First-principles data

- NbRuRhCu (Pmmm): TM density of states within about 0.2 eV of the Fermi level 0.927 states/eV per atom, mean Fermi velocity 2.753 10⁵ m/s
- RbAlF₄ (rubidium tetrafluoroaluminate) (P4/mmm): PBEsol calculated band gap 6.9 eV
- InFeF₆ (P1̄): HSE06 calculated band gap 5.1 eV
- FeGa₂S₄ (iron thiogallate) (P4̄2m), with the lattice vectors of FeGa₂Se₄: HSE06 magnetic moment 0.6 μB/atom